Calculated properties

Q: What does DFT-LDA give for MgScGaS4 [Imma] (remark: doubtful: the gap is so narrow that the bands may be inverted)?
A: The direction-averaged hole mass mh (harmonic mean) is 0.395 m₀.

Task: estimate the r²SCAN+D3(BJ) result for cubic Zn3NF3 [Pm-3m].
Answer: direction-averaged hole mass mh (harmonic mean) 0.740 m₀